CoSi2 [Fm-3m, No. 225], Os impurity, rich limits from the elemental reference phases or the onset of spontaneous vacancy formation, neglecting secondary compound phases
functional: RPBE on r²SCAN geometries
remark: not checked against measurements
activation energy for interstitial diffusion at equilibrium under Co-rich conditions, referenced to the most stable site: 2.60 eV
activation energy for interstitial diffusion at equilibrium under Si-rich conditions, referenced to the most stable site: 2.91 eV

Nb [Im-3m, No. 229], Pd impurity
functional: PBEsol on r²SCAN geometries
remark: the same calculation in r2SCAN missed its lab check
equilibrium E_a for interstitial diffusion, from the ground-state site: 3.82 eV

ZrN [Fm-3m, No. 225], Ir impurity, rich limits from the elemental reference phases or the onset of spontaneous vacancy formation, neglecting secondary compound phases
functional: PBEsol on r²SCAN geometries
remark: not checked against measurements
activation energy for interstitial diffusion at equilibrium under Zr-rich conditions, referenced to the most stable site: 6.64 eV
activation energy for interstitial diffusion at equilibrium under N-rich conditions, referenced to the most stable site: 7.28 eV

MoN [Pnma, No. 62], In impurity, rich limits from the elemental reference phases or the onset of spontaneous vacancy formation, neglecting secondary compound phases
functional: optB86b-vdW on r²SCAN geometries
remark: not checked against measurements; the perfect host can distort, which makes this less sure; this route is in doubt
activation energy for interstitial diffusion at equilibrium under Mo-rich conditions, referenced to the most stable site: 10.40 eV
activation energy for interstitial diffusion at equilibrium under N-rich conditions, referenced to the most stable site: 11.47 eV

TaN [P-62m, No. 189], Pt impurity, rich limits from the elemental reference phases or the onset of spontaneous vacancy formation, neglecting secondary compound phases
functional: RPBE on r²SCAN geometries
remark: not checked against measurements; may not be converged with the cell's size; this route is in doubt
activation energy for interstitial diffusion at equilibrium under Ta-rich conditions, referenced to the most stable site: 6.44 eV
activation energy for interstitial diffusion at equilibrium under N-rich conditions, referenced to the most stable site: 8.40 eV

HfC [Fm-3m, No. 225], Cd impurity, rich limits from the elemental reference phases or the onset of spontaneous vacancy formation, neglecting secondary compound phases
functional: r²SCAN
remark: not checked against measurements
activation energy for interstitial diffusion at equilibrium under Hf-rich conditions, referenced to the most stable site: 7.41 eV
activation energy for interstitial diffusion at equilibrium under C-rich conditions, referenced to the most stable site: 7.09 eV

TiSi2 [Cmcm, No. 63], Nb impurity, rich limits from the elemental reference phases or the onset of spontaneous vacancy formation, neglecting secondary compound phases
functional: RPBE on r²SCAN geometries
remark: not checked against measurements
activation energy for interstitial diffusion at equilibrium under Ti-rich conditions, referenced to the most stable site: 5.75 eV
activation energy for interstitial diffusion at equilibrium under Si-rich conditions, referenced to the most stable site: 7.13 eV

Ta4N5 [I4/m, No. 87], Bi impurity, rich limits from the elemental reference phases or the onset of spontaneous vacancy formation, neglecting secondary compound phases
functional: r²SCAN
remark: not checked against measurements; this route is in doubt
activation energy for interstitial diffusion at equilibrium under Ta-rich conditions, referenced to the most stable site: 5.72 eV
activation energy for interstitial diffusion at equilibrium under N-rich conditions, referenced to the most stable site: 6.97 eV

NbSi2 [P6222, No. 180], Ru impurity, rich limits from the elemental reference phases or the onset of spontaneous vacancy formation, neglecting secondary compound phases
functional: r²SCAN
remark: not checked against measurements
activation energy for interstitial diffusion at equilibrium under Nb-rich conditions, referenced to the most stable site: 3.29 eV
activation energy for interstitial diffusion at equilibrium under Si-rich conditions, referenced to the most stable site: 4.90 eV

Ta2C [P-3m1, No. 164], Ti impurity, rich limits from the elemental reference phases or the onset of spontaneous vacancy formation, neglecting secondary compound phases
functional: PBEsol on r²SCAN geometries
remark: not checked against measurements; a lower, disordered structure isn't counted; this route is in doubt
activation energy for interstitial diffusion at equilibrium under Ta-rich conditions, referenced to the most stable site: 8.90 eV
activation energy for interstitial diffusion at equilibrium under C-rich conditions, referenced to the most stable site: 9.90 eV

ZrSi2 [Cmcm, No. 63], Nb impurity, rich limits from the elemental reference phases or the onset of spontaneous vacancy formation, neglecting secondary compound phases
functional: optB86b-vdW on r²SCAN geometries
remark: not checked against measurements
activation energy for interstitial diffusion at equilibrium under Zr-rich conditions, referenced to the most stable site: 3.99 eV
activation energy for interstitial diffusion at equilibrium under Si-rich conditions, referenced to the most stable site: 5.46 eV

TiC [Fm-3m], dissolved Rh, rich limits set by the pure elements or spontaneous vacancies, ignoring other compounds
functional: PBEsol on r²SCAN geometries
remark: not checked against measurements
activation energy for interstitial diffusion at equilibrium under Ti-rich conditions, referenced to the most stable site: 6.10 eV
activation energy for interstitial diffusion at equilibrium under C-rich conditions, referenced to the most stable site: 6.77 eV